[GGA-PBE] 3C-AlN, (1 1 0) slab, 6.2 Å thin film: CBM depth below vacuum = 3.12 eV; vs observed: AlN (P63mc): electron affinity 1.9 eV
[vdW-DF-cx] TaW3Si8 (P4/mmm), molybdenum dopant on a tungsten site (site 2 of 2), substituted fraction x = 1/6: density of states within about 0.4 eV of the Fermi energy = 0.228 states/eV per atom
[LDA (VWN)+SOC] 1T-TiSe2 (P-3m1), 2D form, 2-layer slab: density of states within about 0.2 eV of the Fermi energy = 0.312 states/eV per atom
[PET-MAD-S 1.6 (machine-learned potential)] PtPdTe4 (C2/m), (010) surface, 6.1 Å film: surface energy σ = 0.62 J/m²